DFT results

* Ag2OF [Imma]: HSE06 maximum absolute local magnetic moment on Ag (atomic-sphere integration) 0.41 Bohr magnetons, maximum absolute local magnetic moment on O (atomic-sphere integration) 0.22 Bohr magnetons